{"compound": "IrO2", "space_group": "P42/mnm", "system": "interstitial C, another low site, C takes a site of O and pushes that atom out, C next to 1 O, host O displaced off the lattice sites, 0.46 Å from the nearest ideal O site", "method": "r2SCAN", "d_min(C-O) [Å]": 1.26}